First-principles data

Compound & Case & Functional & Remark & Result \\
\hline
AlH(N(CH$_{3}$)$_{2}$)* → Al(N(CH$_{3}$)$_{2}$)* + H* on Al-terminated NiAl(100) & - & r2SCAN+rVV10//rev-vdW-DF2 & this method puts whole depositions too far uphill & reaction energy (each species adsorbed separately) -0.09 eV \\
CH$_{3}$CH$_{2}$OH* + I* → CH$_{3}$CH$_{2}$O* + HI* on Mo(110) (5.3 I/nm² precoverage) & 1.12 nm² cell & optB88-vdW//rev-vdW-DF2 & not checked against measurements; the layer rearranges into a higher form than its reference, and a lower one may exist & reaction energy (each species adsorbed separately) 0.77 eV \\
the reaction CH3CH2I* → CH3CHI* + H* on Ru(0001) precovered with 1.9 (MeCp) per nm² & 1.59 nm² cell & optB88-vdW//rev-vdW-DF2 & not checked against measurements; an adsorbed state may be short-lived & reaction energy (each species adsorbed separately) 1.42 eV \\
the reaction NO* → N* + O* on Ir(100) & - & optB88-vdW//rev-vdW-DF2 & not checked against measurements & reaction energy (each species adsorbed separately) -0.66 eV \\
reaction Ru(acac)2(CO)2* → Ru(CH3C(O)CHC(CH2)O)(acac)(CO)2* + H* on Al/Ru-terminated RuAl(110) & acac: acetylacetonate & RPBE//rev-vdW-DF2 & this method puts whole depositions too far uphill & reaction energy (each species adsorbed separately) -0.33 eV \\
reaction SiH3CH3* → CH3* + SiH3* on Si-terminated CoSi2(111) precovered with 5.4 CH3 per nm² & 1.12 nm² cell & rev-vdW-DF2 & not checked against measurements; the surface itself rearranges; the layer rearranges into a lower form than its reference & reaction energy (each species adsorbed separately) -0.82 eV \\
bare amorphous InGaZnO4 & etch step *GaF + HF(g) → *GaF-F + H (on 1 O), where F is shared with In (HF splitting its H-F bond; once the site has reacted with 1 HF), at a site with one Ga that starts bonded to O at 1.87, O at 1.89, O at 1.90, O at 1.94 and F at 2.20 Å, 1.16 nm² cell & rev-vdW-DF2//r2SCAN+rVV10 & not checked against measurements; one patch of a glass that a learned potential made; the product is barely a minimum; the reference surface relaxed to a lower form & reaction energy (from the separated reactants to the product) -0.96 eV \\
the reaction CHCCHCCO* → CHCCHC* + CO* on Rh(100) & - & r2SCAN+rVV10//rev-vdW-DF2 & not checked against measurements & reaction energy (each species adsorbed separately) -0.88 eV \\
elementary step SiH$_{3}$SiH* → SiH$_{3}$* + SiH* over (Ni,Si)-terminated NiSi(010) indexed with b < a < c & - & optB88-vdW//rev-vdW-DF2 & not checked against measurements; a pose with a barely broken bond is lower & reaction energy (each species adsorbed separately) -0.10 eV \\
F-terminated Si(100)-(2×1), one F per dimer atom & etch step F(g) → F (on its neighbour Si), with the surface's Si-Si parted (the first reaction of F• near the C-Si back bond of (*Si)2CF2; once the site has reacted with 1 F2; C in place of the reacting Si atom), 1.18 nm² cell & HSE06-D3(BJ)//r2SCAN+rVV10 & not checked against measurements; the path was followed in a higher electronic state & reaction energy (from the separated reactants to the product) -3.07 eV \\
Al(N(CH$_{3}$)$_{2}$)I2* ⟶ AlI$_{2}$* + N(CH$_{3}$)$_{2}$* over the Al termination of D023-type ZrAl$_{3}$(110) & - & RPBE//rev-vdW-DF2 & this method puts whole depositions too far uphill & reaction energy (each species adsorbed separately) -0.32 eV \\
surface reaction AlH(CH$_{3}$)I* → Al(CH$_{3}$)I* + H* over θ-CuAl$_{2}$(101) (Al/Cu termination) & - & rev-vdW-DF2 & this method puts whole depositions too far uphill & reaction energy (each species adsorbed separately) -0.09 eV \\